Computed values

## Pca21 HfO2(100) on Pmc21 ScAlN2(010) [wurtzite (10-10)]
r2SCAN+rVV10 results
work of separation: 2.10 J/m²
shortest distance across: 2.06 Å
interface dipole: 1.90 eV

## Al(100) grown on AgIn₅Se₈(001)
r2SCAN+rVV10 results
remark: this method failed a lab check: work of separation
work of separation: 0.592 J/m²

## Ta(110) on K-ended KMgF3(001) (cubic perovskite structure)
r2SCAN+rVV10 results
remark: this method failed a lab check: a work of adhesion's change between two substrates
work of separation: 0.290 J/m²
work of adhesion (at most twice the metal's surface energy): 0.288 J/m²
contact angle: 154 degrees

## monoclinic Al₂O₃(100) grown on tetragonal BaTiO₃(110), lattice match 2
r2SCAN+rVV10 results
work of separation: 1.04 J/m²
shortest distance across: 1.85 Å
interface dipole: 1.43 eV